Calculations on the (Ge_Si–Nᵢ) defect complex in Si (charge +1, Cs symmetry, local vibrational mode: the 2nd highest of 2) with HSE06 at r2SCAN's lattice yield a harmonic wavenumber (64-site cell, one k-point) of 836 cm-1.